DFT results

Formula, Space group, Functional, DFT-r2SCAN zero point energy [meV per atom], Highest r2SCAN phonon frequency [cm⁻¹], Lowest r2SCAN phonon frequency at zone-boundary points q = G/2 (negative if imaginary) [cm⁻¹], "Upper-to-lower edge frequency ratio of the lowest phonon band gap (r2SCAN, 1 if no gap)", "C_V per unit volume at 298 K (r²SCAN, harmonic) [MJ/(m³·K)]"
CaNi2O4, P21/m, "harmonic phonons (r²SCAN, with PBEsol+U's Born charges)", 69.7, 635, 64, 1, 2.8